DFT results

Q: What does DFT-r2SCAN give for PbGe2Si5 in I-42m?
A: The calculated band gap is 0.38 eV.

Task: estimate the DFT-r2SCAN result for Fe2AlGaGe2 in P4mm.
Answer: calculated band gap 0.00 eV